First-principles data

compound	space group	system	functional	remark	result
strontium copper carbide (SrCuC)	P-3m1, no. 164	-	r2SCAN	-	shear modulus 29 GPa; tensile modulus 72 GPa
BaGeSe2	Pbcm, no. 57	-	r2SCAN	-	total magnetic moment per atom 0.00 Bohr magnetons per atom
Ag20Ge10OS20	P-1	(01-1) surface	r2SCAN	may be polar	surface energy γ 0.49 J m-2
CsMoS2Se2Ta	Pmm2, no. 25	-	r2SCAN+rVV10	-	formation energy -1.20 eV/atom
rhenium technetium carbide (Re3TcC2)	Pmc21, no. 26	-	r2SCAN	-	mean atomic volume 11.4 Å^3/atom
O4Te2Th3	I4/mmm, no. 139	-	r2SCAN+rVV10	-	total magnetic moment per atom 0.00 Bohr magnetons per atom
CaMgPCl	P-3m1	-	HSE06	-	formation energy -1.63 eV/atom
silver beryllium aluminum telluride (AgBeAlTe3)	Cc, no. 9	-	r2SCAN+rVV10	-	formation energy -0.39 eV/atom